Computed values

## In2AlGaO6 [#8]
PBEsol+D3(BJ) results
remark: doubtful: it includes the strain energy of another functional's geometry
energy of mixing from InGaO3 and InAlO3 in the Cmc21 structure: 5.521 meV/atom